Formula, Case, Theory, Remark, Nearest-neighbour C_ads–Ru_surf distance [Å], d(C–C) in the adsorbate [Å], Intra-adsorbate C–H bond length [Å]
CHC adsorbed on Ru(10-15) with an O precoverage of 8.9 nm⁻², 1.35 nm² cell, rev-vdW-DF2, "the layer rearranges into a higher form than its reference, and a lower one may exist; the search may have missed a lower arrangement of the layer", 2.03, 1.39, 1.10